amorphous SiO2 with 4.1 OH per nm², reaction O-H* + TaCl5 → O-TaCl4* + HCl, 1.45 nm² cell, gas at 10 Pa by transition-state theory on optB88-vdW//r2SCAN+rVV10 (remark: not checked against measurements; one patch of a glass that a learned potential made; the slab has a lower form) -> base-10 logarithm of the product desorption rate constant in s⁻¹ at 250 °C 13.0